Crystal, Symmetry, Theory, Result
BaCu3Ga2, C2/m, r2SCAN, spectral extent of optical hyperbolicity 0.00 eV; average interband contribution to Im(ε) in the 800–2500 nm range 38
BiCd2PaO6, R3, r²SCAN shifted to the HSE06 gap, static refractive index n(0) 2.16; ε∞ 4.69; refractive index n (λ = 589 nm) 2.23; Δn(λ → ∞) 0.025; birefringence Δn at 589 nm 0.024; Abbe's number 23
C16H18N2, P-1, r²SCAN+rVV10, hole eff. mass (3° from [11−1]) 0.50 mₑ; hole eff. mass (13° from [1−11]) 6.7 mₑ; hole eff. mass (13° from [1−1−1]) 20 mₑ
CaSnCl6, C2/m, HSE06, calculated smallest direct gap 3.95 eV; calculated band gap in the presence of spin-orbit coupling 3.81 eV; calculated minimum vertical band gap in the presence of SOC 3.92 eV